Calculated properties

DFT (r2SCAN) gives TlAsO3 (space group R-3) a density ρ of 6.46 g/cm³, an energy above the convex hull of competing phases of -31 meV per atom and a cohesive energy (E_coh) of 3.95 eV per atom.
r2SCAN+rVV10 gives CaAgBi2 (space group P4/nmm) a density ρ of 8.77 g/cm³, an energy above the convex hull of competing phases of 43 meV per atom, a cohesive energy (E_coh) of 3.05 eV per atom and a DOS(E_F) of 0.42 per eV per atom.